Within HSE06 ΔSCF on r2SCAN+rVV10 geometries, a Mo atom (in C12H31MoN4; bonded to 4 N, and to O of the surface) of reacted Mo(NtBu)2(NMe2)2 (turned into C12H31MoN4 (with H from the slab, on O)) on amorphous SiO2 with 4.1 OH per nm² (coverage 0.34 per nm²) (remark: not checked against measurements; one small patch, and a learned potential made the glass; the surface is metastable, as it has a lower form; other products may be lower; less sure for a transition metal in a compound) is found to have a core-level Mo 3d5/2 binding-energy shift (relative to Mo bonded to 4 N in gaseous Mo(NtBu)2(NMe2)2) of 0.61 eV.
The reaction O-[C3H9Si]* + MoOF4 → O-MoOF3* + [C3H9Si]F at a full inhibitor layer of (dimethylamino)trimethylsilane (bound by SiMe3(NMe2) + H* → SiC3H9* + C2H7N; 2.7 per nm²), less one molecule per cell, on amorphous Al$_{2}$O$_{3}$ surface with an OH density of 7.2 nm⁻² (lateral cell area: 1.11 nm²) was studied in HSE06-D3(BJ)//r2SCAN+rVV10 (remark: not checked against measurements; an unconfirmed saddle; one patch of a glass that a learned potential made; the slab has a lower form), where its transition-state energy (relative to the separated reactants) equals -0.34 eV and its activation barrier (from the adsorbed state) equals 1.13 eV.
Within RPBE, S substituting for Al at the Σ5 (210)[001] symmetric tilt grain boundary in CsCl-type NiAl (1.36 solute atoms per nm²) (remark: not checked against measurements) is found to have a segregation energy from the same sort of site in bulk NiAl (negative if bound) (most stable site) of -1.56 eV.
Within HSE06 ΔSCF on r2SCAN geometries, a Ga atom (neighbours O at 1.80, 1.83 and 1.89 Å; H at 1.57 Å; nearest metal Zn at 2.72 Å; 1.57 Å from the defect) at an O vacancy holding two H (charge 0; as two H on metals; the missing O was bonded to 2 In and 1 Ga; nearest metals Ga at 1.9 Å, In at 2.3 Å, In at 2.3 Å, In at 3.5 Å and Zn at 4.0 Å) in a-InGaZnO$_{4}$ (low density, 4.75 g/cc) (remark: not checked against measurements; a learned potential made the glass) is found to have a core-level Ga 2p binding-energy shift (relative to its element's mean in the defect-free film) of -0.19 eV.
the reaction MoH(Cp)* → MoH* + (Cp)* on Mo(110) was studied in r2SCAN+rVV10//rev-vdW-DF2 (remark: this method puts whole depositions too far uphill), where its reaction energy (each species adsorbed separately) equals 0.16 eV.
The etch step (*Si)3SiH + F2(g) → (*Si)2SiHF + *SiF (F2 breaking the Si-Si back bond) on Si(111) with every top Si atom bearing a single H (lateral cell area of 1.15 nm²) was studied in r2SCAN+rVV10 (remark: not checked against measurements), where its reaction energy (from the separated reactants to the product) equals -6.52 eV.
Ru(cyclo[CH2CHCHCHCHCH]) adsorbed on Ru(0001) precovered with 9.8 O per nm² (simulation cell of 1.02 nm² in the surface plane) was studied in r2SCAN+rVV10//rev-vdW-DF2 (remark: the same calculation in rev-vdW-DF2 missed its lab check on clean surfaces; it binds differently on the clean surface), where its change in adsorption energy from the clean surface (positive if weaker) equals 0.47 eV.
Within HSE06, Mg on Si's site in 4H-SiC (P63mc) (4H polytype, charge +1, spin 3/2, on the quasi-cubic site of Si, about C3v symmetry) (remark: such values missed their lab check; not corrected for spin contamination; values under 150 MHz may be the supercell's) is found to have a zero-field splitting D (spin-spin part only) of 89 MHz and a size of the zero-field splitting E (spin-spin part only) of 0.00 MHz.